At the vdW-DF-cx level, neutral interstitial tungsten (Wᵢ) in W₂TiMoSe₈ (space group Pmm2) (24-atom cell, μi = μi(pure element)) (remark: doubtful: it includes the strain energy of another functional's geometry) shows a defect formation energy of 2.91 eV.
At the rMS-RPBEl level, a neutral iridium monovacancy (V(Ir)) (next to 10 Ir and 2 Mo) in MoIr₇ (space group Fm3̄m) (32-atom simulation cell, Ir-rich chemical potentials) (remark: doubtful: it includes the strain energy of another functional's geometry) shows a defect formation energy of 2.76 eV.